Simulation summary

SevenNet-l3i5 (machine-learned potential) predicts that Mg3HfMn2N6 [C2/m] (remark: not the ground state) has a volume of 10.0 Å3/atom.